Computed values

Task: estimate the r²SCAN, with a whole hole result for triclinic BaCrP2O7 (P-1, triclinic).
Answer: cross-section at the first peak of the O K edge with a whole hole 1.610 Mb, first peak of the O K edge with a whole hole 536.5 eV, first inflection of the O K edge with a whole hole 534.1 eV and tallest peak of the O K edge with a whole hole 536.5 eV